Calculated properties

We ran PET-OMat-S (machine-learned potential) on a neutral Zn interstitial in Mg3Y3Ir2Zn (space group P31m) (27-atom cell, from the pure elements) and found that its E$_{f}$ is 1.7 eV.